We ran r²SCAN on HSE06 geometries on a Si antisite on the C site paired with substitutional B on the C site in 4H-carborundum (4H polytype, charge 0, spin 1/2, on the quasi-cubic site of C and the quasi-cubic site of C, about C1 symmetry, nucleus: C with 4 Si at 1.88 to 1.90 Å, 6.15 Å from the atom with the most spin) (remark: in a test radical the isotropic part was over 25% off the all-electron value) and found that its A_iso(¹³C) is 17.0 MHz and its ¹³C anisotropic hyperfine parameter b (A∥ = a + 2b) is 4.39 MHz.
We ran DD-PBE0 on HSE06 geometries on a C self-interstitial paired with a substitutional Si dopant in cubic diamond (carbon) (charge +1, spin 1/2, about Cs symmetry, nucleus: C with 4 C at 1.48 to 1.58 Å, 2.18 Å from the atom with the most spin, mean of 2 alike) and found that its A_iso(¹³C) is 26.5 MHz, its ¹³C anisotropic hyperfine parameter b (A∥ = a + 2b) is 2.52 MHz and its net unpaired spin inside the atomic Voronoi polyhedron is 0.019 electrons.